Task: estimate the r²SCAN result for Mg at the Σ7 (0001) twist grain boundary in hcp Ru (most stable site, one solute atom per 1.33 nm²).
Answer: shortest Mg-Ru distance from the solute 2.61 Å, net Bader charge of the Mg solute 1.59 e and atomic volume of the Mg solute (Voronoi) 14.7 Å3